Task: estimate the r²SCAN+rVV10 result for CsRb2Bi [No. 216].
Answer: calculated density 4.58 g/cc, decomposition energy ΔEd (compound minus competing phases) 52 meV per atom and E_coh 1.71 eV per atom

Task: estimate the r²SCAN+rVV10 result for K2NiBr6 [No. 164].
Answer: calculated density 3.92 g/cc, decomposition energy ΔEd (compound minus competing phases) 97 meV per atom and E_coh 2.77 eV per atom

Task: estimate the r²SCAN+U result for V2SiO6 [No. 43].
Answer: calculated density 3.86 g/cc and decomposition energy ΔEd (compound minus competing phases) 96 meV per atom

Task: estimate the r²SCAN+U result for K2Cr3F9 [P1].
Answer: calculated density 3.35 g/cc

Task: estimate the r²SCAN+U+rVV10 result for CdMnWBr7 [No. 20].
Answer: calculated density 5.16 g/cc and decomposition energy ΔEd (compound minus competing phases) 57 meV per atom

Q: What does r²SCAN+rVV10 give for Ga3RhO6 [R3]?
A: The calculated density is 6.89 g/cc, the decomposition energy ΔEd (compound minus competing phases) is 29 meV per atom and the E_coh is 5.02 eV per atom.

Task: estimate the PBE result for CsAuHg [No. 216].
Answer: calculated density 6.66 g/cc, decomposition energy ΔEd (compound minus competing phases) 54 meV per atom and E_coh 1.54 eV per atom

Task: estimate the r2SCAN result for Y2Cu2O5 [No. 33].
Answer: calculated density 5.42 g/cc, decomposition energy ΔEd (compound minus competing phases) 30 meV per atom and E_coh 5.81 eV per atom